DFT results

C17H10N5O8Se4 (space group P-1) / HSE06+D3(BJ) (remark: doubtful: the cell isn't fully relaxed) / calculated bandgap 1.26 eV
W7BaO9 (space group P4/mmm) / HSE06 hybrid DFT / calculated bandgap 0.00 eV
BeMgLi2N2 (space group R3m) / HSE06 hybrid DFT / calculated bandgap 3.56 eV
MnCa2I6 (space group P-31m) / evGW0@r²SCAN / calculated bandgap 5.06 eV
ordered Na0.5Li0.5VSe1.5S0.5 (space group C2/m), +3% biaxial strain in the (001) plane, other dimensions held / evGW0@r²SCAN / calculated bandgap 0.69 eV
ZnFeBa2N (space group P4/mmm) / HSE06 hybrid DFT (remark: not the ground state; doubtful) / calculated bandgap 0.00 eV
carbon diselenide (CSe2) (space group P42/mnm), at 3 GPa / HSE06+D3 / calculated bandgap 2.20 eV
CuNi2 (space group P-3m1), +1.5% biaxial strain in the (0001) plane, other dimensions held / LDA (VWN) / calculated bandgap 0.00 eV
ZnNa2SiSe4 (space group I-4), at 2 GPa / HSE06 hybrid DFT / calculated bandgap 3.35 eV
MoZr2Cd (space group P4/mmm) / HSE06 hybrid DFT / calculated bandgap 0.00 eV
Ga4Pd2Sc (space group R-3m), -1% uniaxial strain along [11-20] / HSE12s / calculated bandgap 0.00 eV
CoSrSb (space group P63/mmc), on the lattice of SrPdSb / PBEsol+DMFT / calculated bandgap 0.00 eV
PtRh3Y4 (space group P4/mmm) / N12-SX / calculated bandgap 0.00 eV
C10H6Se2 (space group P-1), at 1 GPa / DFT-LDA / calculated bandgap 2.13 eV
ordered Hf0.25Zr0.25Ti0.5Se2, ultrathin sheet, -0.5% uniaxial strain in its plane, at right angles to a shortest lattice vector / TASK / calculated bandgap 0.44 eV
Sc2TlRbSe4 (space group P-6m2), on the lattice of RbTlSc2S4 / DFT (PBEsol) / calculated bandgap 0.48 eV